DFT results

With r2SCAN meta-GGA, we obtain for the Al–B complex (Al_{C}–B_{C}) in cubic diamond (carbon) (charge state -1, C_3v symmetry) a mean distance from B to 3 C neighbours (for the defect's B) of 1.530 Å and a net spin moment of 1 μB.